Simulation summary

Al₂In₂P₃As (Amm2); PBEsol; calculated width of the largest electronic gap close to E_F 1.135 eV; calculated energy gap between occupied and unoccupied states 1.135 eV